Simulation summary

With DFT-LDA, we obtain for the Cu2Si (10-10) surface [P-62m] (15.9 Å thick film) a density of states within about 0.2 eV of the Fermi energy of 0.278 states/eV per atom.
Calculations on Zn2PAt [I-42d] with DFT (PBEsol) yield a bulk modulus B0 of 46 GPa.
Calculations on ZnCa4Sr3 [P4/mmm] with DFT (PBEsol) yield a density of states within about 0.4 eV of the Fermi energy of 1.185 states/eV per atom.
With HSE06 hybrid DFT, we obtain for a (101) thin film of CrNb4Si3 (about 9 Å thick, with vanadium in place of the outermost niobium) a calculated energy band gap of 0.00 eV.